surface reaction CH₂CCHCCH_ads → CH₂CCHCC_ads + H_ads on NiAl(110), Al/Ni termination; rev-vdW-DF2 (remark: not checked against measurements); reaction energy (each species adsorbed separately) 0.18 eV
polar orthorhombic (Pca21) Hf0.5Zr0.5O2 with La on 12.5% of the cation sites and compensating vacancies on 3.12% of the O sites, (111) film at +2% biaxial strain, one quasi-random Hf14Zr14La4O62 cell; GGA-PBEsol (remark: not checked against measurements; the polar phase is strongly distorted); lattice constant a 5.301 Å; lattice constant b 5.156 Å; lattice constant c 5.188 Å
clean Cu(111) surface, full inhibitor layer of methanesulfonic acid (bound by MeSO3H → CH3SO3* + ½ H2), 1.48 nm² cell, 5.4 molecules per nm²; optB88-vdW//r2SCAN+rVV10 (remark: r2SCAN+rVV10 missed its lab check on layers' densities and losses); mean reaction energy per molecule -1.01 eV; reaction energy of putting back the most weakly held molecule -0.90 eV
bare β-Si3N4(0001), Si atom (in Cl3Si; bonded to 3 Cl, and to N of the surface) of reacted SiCl4 (split into Cl3Si (on N and Si) and Cl (on Si)), coverage 0.67 per nm²; HSE06 ΔSCF on r2SCAN+rVV10 geometries (remark: not checked against measurements; the surface is metastable, as it has a lower form; other products may be lower); core-level Si 2p3/2 binding-energy shift (relative to Si bonded to 4 Cl in gaseous SiCl4) -0.91 eV
amorphous Al2O3 with 7.2 OH per nm², reaction OH* + Si(nBu)(OH)3 → C4H11O3Si* + H2O (Si(nBu)(OH)3 = butyltrihydroxysilane), 1.11 nm² cell; optB88-vdW//r2SCAN+rVV10 (remark: not checked against measurements; one patch of a glass that a learned potential made; the slab has a lower form); reaction energy (from the separated reactants to the adsorbed products) -1.34 eV; reaction energy (from the separated reactants to the separated products) -0.46 eV; desorption energy of the gaseous product 0.87 eV
CaPtGa [Pnma], r2SCAN structure, axes b < a < c; r²SCAN; ballistic conductance per area (across the (001) plane) 0.390 ×10¹⁵ S/m²; ballistic conductance per area (across the (100) plane) 0.493 ×10¹⁵ S/m²; ballistic conductance per area (across the (010) plane) 0.621 ×10¹⁵ S/m²; ballistic conductance per area (across the (110) plane) 0.618 ×10¹⁵ S/m²; ballistic conductance per area (across the (101) plane) 0.466 ×10¹⁵ S/m²; ballistic conductance per area (across the (011) plane) 0.569 ×10¹⁵ S/m²
CCHCH(C)O adsorbed on the Ru(0001) surface; rev-vdW-DF2; shortest bond from adsorbate C to surface Ru 1.95 Å; shortest bond from adsorbate O to surface Ru 2.12 Å; longest C-C bond length within the adsorbate 1.51 Å; longest C-H bond length within the adsorbate 1.10 Å; C-O bond length within the adsorbate 1.47 Å
cubic CaF₂, As_F defect; r²SCAN; distance from the As atom to its nearest neighbour, F (charge +1) 2.10 Å; displacement of the As atom from the lattice site (charge +1) 1.57 Å; distance from the As atom to its nearest neighbour, F (charge 0) 2.18 Å; displacement of the As atom from the lattice site (charge 0) 1.34 Å; distance from the As atom to its nearest neighbour, Ca (charge -1) 2.56 Å; displacement of the As atom from the lattice site (charge -1) 0.48 Å
the gas-phase dissociative electron attachment e⁻ + nPrCOOH → CH2C(O)OH + C2H5⁻, parent molecule: butyric acid; r2SCAN-D4//ωB97X-D3(BJ) (remark: not checked against measurements); thermochemical threshold energy at 0 K 3.65 eV
3C-SiC (F-43m) with N on 3.12% of the C sites (1.5×10²¹ cm⁻³), periodic array of neutral dopants, at the undoped r2SCAN lattice, no spin-orbit coupling; r²SCAN (remark: not checked against measurements); number of free electrons per dopant 1
surface reaction SiClN(CH₃)₂_ads → SiN(CH₃)₂_ads + Cl_ads on CoSi(100), Co/Si termination; optB88-vdW//rev-vdW-DF2 (remark: not checked against measurements); reaction energy (each species adsorbed separately) 0.38 eV
diamond cubic Si, C_Si-Sn_Si, charge 0, C3v symmetry; r²SCAN; mean distance from C to 3 Si neighbours (for the defect's C, 64-site cell, one k-point) 1.989 Å; net spin moment 0 μB
substitutional Pt on the Ni site 4.4 Å below the Ni-terminated δ-Ni₂Si(100) surface, axes b < a < c; BEEF-vdW on rescaled rev-vdW-DF2 geometries (remark: the same calculation in rev-vdW-DF2 missed its lab check on pure metals; the clean slab may be magnetic); substitution energy (Pt taken from solid Pt, Ni returned to ferromagnetic solid Ni) 0.03 eV
SiCl₃N(CH₃)₂ on Si-terminated NbSi₂(101̄2); rev-vdW-DF2 (remark: this method missed its lab check); adsorption energy (negative if bound) -0.72 eV; formation energy (against CH4(g), NH3(g), SiH4(g), HCl(g) and H2(g)) -1.81 eV
an adatom of Cl on free-standing monolayer 1T-PtSe2; HSE (remark: such sites, shapes and spins missed their lab check); height of the Cl atom above the sheet's outer atomic plane (charge 0) 2.09 Å; Bader charge of the Cl atom (charge 0) -0.40 e; net spin moment (charge -1) 0.0 μB; distance from the Cl atom to its nearest neighbour, Se (charge -1) 2.96 Å; height of the Cl atom above the sheet's outer atomic plane (charge -1) 2.05 Å; Bader charge of the Cl atom (charge -1) -0.64 e
Nb + W system (two neutral atoms in free space), lowest electronic state found, classical scattering by the repulsive part of the potential, by centre-of-mass energy; scalar-relativistic PBE0 (remark: not checked against measurements); momentum-transfer cross section (at 100 eV) 4.64 Å²; momentum-transfer cross section (at 300 eV) 3.18 Å²; momentum-transfer cross section (at 1000 eV) 1.89 Å²; momentum-transfer cross section (at 3000 eV) 1.06 Å²
Cu + La system (two neutral atoms in free space), lowest electronic state found, classical scattering by the repulsive part of the potential, Cu striking La at rest, by laboratory energy; scalar-relativistic r2SCAN (remark: not checked against measurements); nuclear stopping cross section (at 146 eV) 267 eV Å²; nuclear stopping cross section (at 437 eV) 519 eV Å²; nuclear stopping cross section (at 1457 eV) 995 eV Å²; nuclear stopping cross section (at 4372 eV) 1590 eV Å²
c-BN, Clᵢ diffusion, path: the lowest for long-range travel, charge +1; GGA-PBEsol (remark: not checked against measurements); lowest principal value of the saddle's elastic dipole less the ground state's orientation average (positive if it expands the crystal) -21.6 eV; middle principal value of the saddle's elastic dipole less the ground state's orientation average (positive if it expands the crystal) -8.1 eV; highest principal value of the saddle's elastic dipole less the ground state's orientation average (positive if it expands the crystal) 20.8 eV
the gas-phase dissociative electron attachment e⁻ + SnF2Cl2 → SnF2Cl⁻ + Cl; B2GP-PLYP-D3(BJ)//ωB97X-D3(BJ) (remark: not checked against measurements); thermochemical threshold energy at 0 K -0.66 eV
Cu_W defect 3.1 Å beneath the Si-terminated surface of tetragonal WSi₂(112); rev-vdW-DF2 (remark: this method missed its lab check on pure metals); substitution energy (Cu taken from solid Cu, W returned to solid W) 1.87 eV; segregation energy (from the like site 5.1 Å deep, negative if this site is favored) -0.46 eV
gas-phase reaction BiH2(hmds) → BiH + SiMe3(NHSiMe3), hmds: bis(trimethylsilyl)amido; transition-state theory on CCSD(T)//PBE0-D3(BJ) (remark: not checked against measurements; the products need a change of spin); log10 of the high-pressure rate constant in s⁻¹ (200 °C) -1.8; log10 of the high-pressure rate constant in s⁻¹ (300 °C) 0.8; log10 of the high-pressure rate constant in s⁻¹ (400 °C) 2.6
wz-AlN with a cation-site Lu concentration of 33.3%, (0001) film at -3% biaxial strain, one quasi-random Al32Lu16N48 cell, uniform polarization reversal through the layered hexagonal structure; GGA-PBEsol (remark: not checked against measurements); switching barrier 495.1 meV per formula unit; energy of the reversed state relative to the start, with the dopants left in place 3.1 meV per formula unit; spontaneous polarization (half the charge switched along c) 125.4 μC/cm²
gas-phase reaction Zr(MeCp)(OiPr)3 → Zr(MeCp)(OH)(OiPr)2 + propene; PBE0-D3(BJ); magnitude of the transition state's imaginary frequency 1844 cm-1; C-H distance in the transition state (breaking bond) 1.320 Å; O-C distance in the transition state (breaking bond) 2.007 Å; O-H distance in the transition state (forming bond) 1.330 Å
the reaction EtCpH* → (EtCp)* + H* on Mo(110), EtCpH: 1-ethylcyclopentadiene; r2SCAN+rVV10//rev-vdW-DF2 (remark: not checked against measurements); reaction energy (each species adsorbed separately) -0.75 eV
reaction Ru(dmbd)(CO)3(g) + 6 Al(CH3)3(g) → RuAl6(s) + dmbd(g) + 3 CO(g) + 18 CH3(g), dmbd: 2,3-dimethylbutadiene; CCSD(T) with measured sublimation enthalpies and rev-vdW-DF2's formation energy of the solid; reaction enthalpy at 298 K 30.07 eV
the gas-phase oxidative addition Ru(tmm)(CO)2 + NH3 → RuH(NH2)(tmm)(CO)2, tmm: trimethylenemethane; PBE0-D3(BJ)//ωB97X-D3(BJ) (remark: the same calculation in ωB97M-V missed its lab check on transition metals' reaction enthalpies; a species has a lower, rearranged form); reaction enthalpy at 298 K 87.5 kJ/mol
Ce-doped t-Hf₀.₅Zr₀.₅O₂ (P42/nmc, 6.25% Ce on cation sites), clamped to the polar phase's (111) plane at +3% biaxial strain, in its own lowest orientation, one quasi-random Hf15Zr15Ce2O64 cell; r2SCAN+rVV10 (remark: the tetragonal cell is distorted, and is tetragonal only on average); effective coordination number of O 3.2; mean bond length of O 2.147 Å
InGaZnO₄ in the amorphous phase, O atom (bonded to 2 Ga and 1 Zn; 3.39 Å from the defect) at an O vacancy (charge +2; the missing O was bonded to 1 In and 2 Zn; nearest metals In at 2.2 Å, Zn at 2.4 Å, Zn at 2.5 Å, Ga at 2.7 Å and Ga at 2.8 Å); HSE06 on r2SCAN geometries (remark: such values missed their lab check; a learned potential made the glass); quadrupole coupling C_Q of ¹⁷O 6.32 MHz
fcc Ir(111) with a single N adatom per supercell, 102 Å² surface cell; PBEsol with spin–orbit coupling + Boltzmann transport (remark: the same calculation in r2SCAN missed its lab check); diffuseness 1 - p of electron scattering (share of drift momentum lost, 0 if specular) 0.689; added resistivity times thickness per surface of a thick film 4.29 μΩ cm nm; diffuse-scattering cross-section per defect 19.9 Å²; rise in resistivity times thickness over the clean surface's, scaled to one defect per nm² 1.24 μΩ cm nm
Ag atom dissolved interstitially in amorphous Ti₄₇N₃₃O₂₀, relaxed from the largest voids, mean over sites; RPBE on r2SCAN geometries (remark: not checked against measurements; a learned potential made the glass); solution energy (against bulk Ag) 2.65 eV
loss of H⁺ from [Hg(OH)(H₂O)₂]⁺ to give [Hg(OH)₂(H₂O)] in water; LC-ωPBE-D3(BJ)/SMD//B3LYP-D4 with no outer waters and a literature proton hydration energy (remark: the same calculation in ωB97M-V/SMD missed its lab check; the method's mean absolute error on like measurements is 4.1 log units); pKa at 25 °C -0.3
substrate-free HfO₂ film 8 cation layers thick, cut parallel to the (1̄01) plane of the monoclinic P21/c crystal, with 3 HF taken up on each face per 35 Å² cell; r2SCAN on r2SCAN+rVV10 geometries (remark: not checked against measurements; sensitive to the arrangement of H); magnitude of the difference between its faces' vacuum levels 0.00 eV